Simulation summary

- H–H bond cleavage (H2* → 2 H*) on Ir(211) at a Cp precoverage of 2.2 per nm², supercell area of 1.82 nm²: RPBE//rev-vdW-DF2 (remark: any barrier to entering the layer is left out; the saddle is mainly another motion than the bond's breaking) transition-state energy relative to the gas-phase reactant 0.21 eV
- the reaction MoCp2Cl2* → MoCp2Cl* + Cl* on Mo(110) precovered with 3.4 C2H5 per nm², 1.75 nm² cell: RPBE//rev-vdW-DF2 (remark: any barrier to entering the layer is left out) transition-state energy relative to the gas-phase reactant 0.52 eV
- reaction Ru(Me-amd)2(CO)2* → Ru(CH3NC(CH3)NCH2)(Me-amd)(CO)2* + H* on Ru(0001) precovered with 23.9 B per nm², 1.59 nm² cell, Me-amd: N,N'-dimethylacetamidinate: RPBE//rev-vdW-DF2 (remark: the saddle has no imaginary mode on a rigid slab; the surface itself rearranges; the search may have missed a lower arrangement of the layer) transition-state energy relative to the gas-phase reactant 0.39 eV
- the reaction HCHO* → CH2* + O* on Rh(111) precovered with 1.3 hfac per nm², 1.57 nm² cell, hfac: hexafluoroacetylacetonate: r²SCAN+rVV10//rev-vdW-DF2 (remark: the same calculation in rev-vdW-DF2 missed its lab check on clean surfaces' barriers; any barrier to entering the layer is left out; the slab's lower magnetic state isn't used) transition-state energy relative to the gas-phase reactant -0.30 eV